formula & space group & system & theory & remark & result \\
\hline
BiLiO$_{2}$ & P4mm & - & DFT (LDA) & doubtful: the cell is unstable against strain in DFT & elastic tensor component C$_{11}$ 136.0 GPa; elastic tensor component C$_{12}$ 147.4 GPa; elastic tensor component C$_{13}$ 14.43 GPa; elastic tensor component C$_{33}$ 80.52 GPa; elastic tensor component C$_{44}$ 10.16 GPa \\
AgK$_{5}$Se$_{3}$ & P$\bar{6}$2m & - & PET-OMat-S (machine-learned potential) & - & elastic tensor component C$_{11}$ 27.64 GPa; elastic tensor component C$_{12}$ 22.40 GPa; elastic tensor component C$_{13}$ 0.19 GPa; elastic tensor component C$_{33}$ 21.66 GPa; elastic tensor component C$_{44}$ -1.74 GPa \\
GaMnPt$_{2}$ & Fm$\bar{3}$m & - & DFT-PBEsol & doubtful: the cell is unstable against strain in DFT & elastic tensor component C$_{11}$ 152.9 GPa; elastic tensor component C$_{12}$ 223.9 GPa; elastic tensor component C$_{44}$ 81.40 GPa \\
InLiK$_{2}$Cl$_{6}$ & P4/mmm & - & PET-OMat-S (machine-learned potential) & - & elastic tensor component C$_{11}$ 52.75 GPa; elastic tensor component C$_{12}$ 12.10 GPa; elastic tensor component C$_{13}$ 8.82 GPa; elastic tensor component C$_{33}$ 19.58 GPa; elastic tensor component C$_{44}$ 0.27 GPa \\
cubic argentous oxide & - & - & vdW-DF & - & elastic tensor component C$_{11}$ 55.10 GPa; elastic tensor component C$_{12}$ 54.89 GPa; elastic tensor component C$_{44}$ 0.20 GPa \\
Ga$_{2}$Nb & P6$_{2}$22 & - & DFT-r2SCAN & doubtful: the cell is unstable against strain in DFT & elastic tensor component C$_{11}$ 178.9 GPa; elastic tensor component C$_{12}$ 80.89 GPa; elastic tensor component C$_{13}$ 80.01 GPa; elastic tensor component C$_{33}$ 316.0 GPa; elastic tensor component C$_{44}$ -42.73 GPa \\
ScBiO2S & I4mm & - & MACE-MPA-0+D3(BJ) (machine-learned potential) & - & elastic tensor component C$_{11}$ 208.0 GPa; elastic tensor component C$_{12}$ 69.57 GPa; elastic tensor component C$_{13}$ 40.79 GPa; elastic tensor component C$_{33}$ 152.1 GPa; elastic tensor component C$_{44}$ -16.82 GPa \\
AlY$_{2}$N$_{3}$ & P6$_{3}$mc & at the lattice parameters of In$_{2}$AlN$_{3}$ & SevenNet-0 (machine-learned potential) & - & elastic tensor component C$_{11}$ 163.2 GPa; elastic tensor component C$_{12}$ 131.4 GPa; elastic tensor component C$_{13}$ 134.3 GPa; elastic tensor component C$_{33}$ 214.7 GPa; elastic tensor component C$_{44}$ -0.09 GPa \\
HfSi$_{4}$C$_{5}$ & P3m1 & - & PET-MAD-S 1.6 (machine-learned potential) & - & elastic tensor component C$_{11}$ 403.9 GPa; elastic tensor component C$_{12}$ 113.1 GPa; elastic tensor component C$_{13}$ 81.88 GPa; elastic tensor component C$_{33}$ 466.6 GPa; elastic tensor component C$_{44}$ -27.61 GPa \\
SrAg2O2 & I41/amd & - & MACE-MPA-0 (machine-learned potential) & doubtful: the cell is unstable against strain in DFT & elastic tensor component C$_{11}$ 76.76 GPa; elastic tensor component C$_{12}$ 31.12 GPa; elastic tensor component C$_{13}$ 55.63 GPa; elastic tensor component C$_{33}$ 175.2 GPa; elastic tensor component C$_{44}$ -43.42 GPa \\
Ca$_{2}$H$_{3}$NO$_{6}$ & P$\bar{6}$2m & - & MACE-MPA-0 (machine-learned potential) & doubtful: the cell is unstable against strain in DFT & elastic tensor component C$_{11}$ 97.57 GPa; elastic tensor component C$_{12}$ 60.04 GPa; elastic tensor component C$_{13}$ 33.05 GPa; elastic tensor component C$_{33}$ 111.6 GPa; elastic tensor component C$_{44}$ -27.03 GPa \\
CdPd$_{2}$Ca & Fm$\bar{3}$m & - & PET-OMat-S (machine-learned potential) & - & elastic tensor component C$_{11}$ 64.87 GPa; elastic tensor component C$_{12}$ 79.78 GPa; elastic tensor component C$_{44}$ 38.40 GPa \\
ZnInGe & F-43m & - & DFT-PBEsol & doubtful: the cell is unstable against strain in DFT & elastic tensor component C$_{11}$ 51.92 GPa; elastic tensor component C$_{12}$ 58.09 GPa; elastic tensor component C$_{44}$ -20.84 GPa \\
InY$_{2}$As$_{3}$ & P$\bar{6}$m2 & - & PET-MAD-S 1.6 (machine-learned potential) & - & elastic tensor component C$_{11}$ 124.2 GPa; elastic tensor component C$_{12}$ 45.68 GPa; elastic tensor component C$_{13}$ 37.02 GPa; elastic tensor component C$_{33}$ 152.2 GPa; elastic tensor component C$_{44}$ -132.6 GPa \\
dititanium nitride & R$\bar{3}$m & - & PET-OMAD-S (machine-learned potential) & - & elastic tensor component C$_{11}$ 310.3 GPa; elastic tensor component C$_{12}$ 92.17 GPa; elastic tensor component C$_{13}$ 81.70 GPa; elastic tensor component C$_{33}$ 362.8 GPa; elastic tensor component C$_{44}$ 3.66 GPa \\
silver(I) iodide & Pm$\bar{3}$m & - & MS2 & doubtful: the cell is unstable against strain in DFT & elastic tensor component C$_{11}$ 81.52 GPa; elastic tensor component C$_{12}$ 18.93 GPa; elastic tensor component C$_{44}$ -21.02 GPa \\
AlPdZn$_{2}$ & F$\bar{4}$3m & - & DFT-PBEsol & doubtful: the cell is unstable against strain in DFT & elastic tensor component C$_{11}$ 118.9 GPa; elastic tensor component C$_{12}$ 136.6 GPa; elastic tensor component C$_{44}$ 75.07 GPa \\
NbTaLi$_{2}$Se$_{6}$ & R3 & - & MACE-MPA-0 (machine-learned potential) & - & elastic tensor component C$_{11}$ 54.46 GPa; elastic tensor component C$_{12}$ 27.25 GPa; elastic tensor component C$_{13}$ 24.76 GPa; elastic tensor component C$_{33}$ 64.67 GPa; elastic tensor component C$_{44}$ 2.00 GPa \\
Cd3In2 & P-3m1 & - & PET-OMAD-S (machine-learned potential) & - & elastic tensor component C$_{11}$ 50.63 GPa; elastic tensor component C$_{12}$ 46.01 GPa; elastic tensor component C$_{13}$ 33.89 GPa; elastic tensor component C$_{33}$ 59.63 GPa; elastic tensor component C$_{44}$ 1.18 GPa \\
cobalt monogermanide & Pm$\bar{3}$m & at the lattice parameters of RuGe & PET-OMat-S (machine-learned potential) & - & elastic tensor component C$_{11}$ 143.4 GPa; elastic tensor component C$_{12}$ 77.34 GPa; elastic tensor component C$_{44}$ -0.66 GPa \\
t-zirconium oxide & - & - & MACE-MPA-0 (machine-learned potential) & - & elastic tensor component C$_{11}$ 310.0 GPa; elastic tensor component C$_{12}$ 219.0 GPa; elastic tensor component C$_{13}$ 64.03 GPa; elastic tensor component C$_{33}$ 276.1 GPa; elastic tensor component C$_{44}$ -3.73 GPa \\
rock salt indium(III) arsenide & - & - & GFN1-xTB (tight binding) & - & elastic tensor component C$_{11}$ 296.6 GPa; elastic tensor component C$_{12}$ -8.13 GPa; elastic tensor component C$_{44}$ -6.23 GPa \\
Heusler MnNi2Ge & Fm-3m & - & MACE-MPA-0 (machine-learned potential) & - & elastic tensor component C$_{11}$ 159.9 GPa; elastic tensor component C$_{12}$ 161.9 GPa; elastic tensor component C$_{44}$ 80.18 GPa \\
bct elemental tin & I4/mmm & - & GFN1-xTB (tight binding) & - & elastic tensor component C$_{11}$ 127.8 GPa; elastic tensor component C$_{12}$ 171.5 GPa; elastic tensor component C$_{13}$ 155.2 GPa; elastic tensor component C$_{33}$ 278.2 GPa; elastic tensor component C$_{44}$ 117.2 GPa \\
NbGe & Fm$\bar{3}$m & - & SevenNet-0 (machine-learned potential) & - & elastic tensor component C$_{11}$ 283.7 GPa; elastic tensor component C$_{12}$ 70.14 GPa; elastic tensor component C$_{44}$ -4.69 GPa \\
platinum monogermanide & F$\bar{4}$3m & - & PET-MAD-S 1.6 (machine-learned potential) & - & elastic tensor component C$_{11}$ 125.5 GPa; elastic tensor component C$_{12}$ 117.6 GPa; elastic tensor component C$_{44}$ -1.33 GPa \\
In$_{2}$Co$_{2}$AuNi & P3m1 & - & SevenNet-0 (machine-learned potential) & - & elastic tensor component C$_{11}$ 153.5 GPa; elastic tensor component C$_{12}$ 133.0 GPa; elastic tensor component C$_{13}$ 90.65 GPa; elastic tensor component C$_{33}$ 161.0 GPa; elastic tensor component C$_{44}$ 10.95 GPa \\
InN & Fm-3m & on the lattice of PrN & MACE-MPA-0 (machine-learned potential) & - & elastic tensor component C$_{11}$ -38.26 GPa; elastic tensor component C$_{12}$ 18.79 GPa; elastic tensor component C$_{44}$ 66.44 GPa \\
Al$_{2}$CuPt & P$\bar{3}$m1 & - & PET-OMAD-S (machine-learned potential) & - & elastic tensor component C$_{11}$ 96.21 GPa; elastic tensor component C$_{12}$ 116.1 GPa; elastic tensor component C$_{13}$ 85.96 GPa; elastic tensor component C$_{33}$ 238.4 GPa; elastic tensor component C$_{44}$ 50.77 GPa \\
ZrS2 & Fm-3m & - & DFT-PBE & - & elastic tensor component C$_{11}$ 209.7 GPa; elastic tensor component C$_{12}$ 51.04 GPa; elastic tensor component C$_{44}$ -4.04 GPa \\
NbMo & P4/mmm & - & PET-OMat-S (machine-learned potential) & doubtful: the cell is unstable against strain in DFT & elastic tensor component C$_{11}$ 349.3 GPa; elastic tensor component C$_{12}$ 145.1 GPa; elastic tensor component C$_{13}$ 133.3 GPa; elastic tensor component C$_{33}$ 319.8 GPa; elastic tensor component C$_{44}$ 26.60 GPa \\
HfSiC$_{2}$ & R3m & - & DFT-PBEsol & doubtful: the cell is unstable against strain in DFT & elastic tensor component C$_{11}$ 295.4 GPa; elastic tensor component C$_{12}$ 98.86 GPa; elastic tensor component C$_{13}$ 101.4 GPa; elastic tensor component C$_{33}$ 376.5 GPa; elastic tensor component C$_{44}$ -12.15 GPa \\